Simulation summary

According to PBE+D3(BJ), a 2D form of monoclinic HfTiAs₂Br₂ (Pm) (1L) (remark: doubtful) has a CBM depth below vacuum of 3.8 eV.
According to PBE, a neutral Si vacancy (V_Si) (4-fold site) in tetragonal Si₈C₅Ge₃ (P-4) (32 atoms per supercell) has a calculated HOMO-LUMO energy gap ΔE_HL of 0.000 eV.
At the PBEsol level, the (0001) surface of rhombohedral GaAlO₃ (R-3) (4.4-Å-thick slab) shows a specific surface energy of 1.2 J/m².
At the optB86b-vdW level, trigonal Sn₄SeS₇ (P3m1) shows a calculated lowest direct bandgap of 1.269 eV.
At the PBE+D3(BJ) level, the (001) surface of orthorhombic SnGe (Pmma) (H-capped slab of thickness 18.8 Å) (remark: doubtful) shows a DOS within ~0.2 eV of E_F of 0.053 states/eV per atom.
According to SevenNet-l3i5 (machine-learned potential), a neutral native F interstitial (Fᵢ) in rutile ZnF₂ (P4₂/mnm) (Zn-rich limit, 24-atom supercell) has an energy of formation of 4.8 eV.
According to PBEsol, Sr4Hf2ZrSnO12 (P2/m) has an average nearest-neighbor distance around Zr (CN = 6) of 2.080 angstrom and an average nearest-neighbor distance around Sn (CN = 6) of 2.068 angstrom.
According to PBE+D3(BJ), a neutral I vacancy (site 2 of 2) in beta-BiI (C2/m) (24-atom cell) has a mean outward relaxation of the nearest neighbours around the defect of -0.326 angstrom and a maximum host-atom displacement Δr_max of 0.394 angstrom.
At the r²SCAN+D3(BJ) level, a sheet of BiSbSeTe2 (P2/m) (2 layers) shows a reciprocal of the direction-averaged inverse hole effective mass of 0.420 m0.
At the r2SCAN level, the (001) surface of orthorhombic Ta₂VC₃ (Immm) (9.2-Å-thick slab) shows a DOS within ~0.2 eV of E_F of 0.422 states/eV per atom.
According to PET-OMAD-S+D3(BJ) (machine-learned potential), a neutral Se vacancy (site 2 of 6) in In8TeSSe6 (Cm) (32-atom cell, from the pure elements) has an energy of formation of 2.3 eV.
At the PBEsol level, the (010) surface of monoclinic Fe₃CoNi₂ (C2/m) (7.2-Å-thick slab) shows a WF of 4.4 eV.